Computed values

| Crystal | Space group | Case | Method | Near-Fermi-level density of states (DOS, window half-width ≈ 0.4 eV) [states/eV per atom] |
|---|---|---|---|---|
| Cr2B | I4/mcm | Cl substituting for B, 1 in 8 | r2SCAN+SOC | 0.790 |
| beta-NbPt3 | - | - | optB88-vdW | 0.537 |
| LaIr4Se8 | R-3m, rhombohedral | bromine substitutional on selenium (site 1 of 2), on 1 of 16 sublattice sites | MS-PBEl | 0.286 |
| Ta5Si | Cmmm, orthorhombic | - | GGA-PBEsol | 0.823 |